Computed values

When Ta diffusion along the Σ13 (31-40)[0001] symmetric tilt grain boundary in hcp Ru is calculated with RPBE (remark: the same calculation in r2SCAN missed its lab check; may depend on the cell's width), the activation energy in the easiest direction minus the bulk value is -1.70 eV and the lowest grain-boundary diffusion activation energy relative to bulk, including the segregation energy is -2.55 eV.

We ran RPBE on Ru diffusion along the coincidence interface of Rh(111) with O-terminated α-quartz SiO2(0001) (matched at 13:4 surface cells, rotated by 13.9°, SiO2 strained by -1.5% and -1.5%) (remark: the same calculation in r2SCAN missed its lab check; an idealized interface; not relaxed in its magnetic state) and found that its activation energy in the easiest direction minus the bulk value is -1.08 eV and its lowest grain-boundary diffusion activation energy relative to bulk, including the segregation energy is -1.72 eV.

When GB diffusion of Mg in fcc Cu, Σ9 (221)[1-10] symmetric tilt boundary is calculated with r2SCAN (remark: this method missed its lab check; may depend on the cell's width), the activation energy in the easiest direction minus the bulk value is -0.93 eV and the lowest grain-boundary diffusion activation energy relative to bulk, including the segregation energy is -1.25 eV.

We ran r2SCAN on Si self-diffusion along the Σ7 (321)[-111] symmetric tilt grain boundary in diamond-cubic Si (charge 0) (remark: not checked against measurements; not relaxed in its magnetic state) and found that its activation energy in the easiest direction minus the bulk value is -1.15 eV.

We ran RPBE on germanium diffusion along the coincidence-site-lattice interface between copper (111) and titanium-terminated TiN(111) (lattices matched 4:3 by surface cells, in-plane rotation 30°, TiN lattice strained to fit by -2.4% and -2.4%) (remark: the same calculation in r2SCAN missed its lab check; an idealized interface; may depend on the cell's width) and found that its activation energy in the easiest direction minus the bulk value is -0.45 eV and its lowest grain-boundary diffusion activation energy relative to bulk, including the segregation energy is -0.96 eV.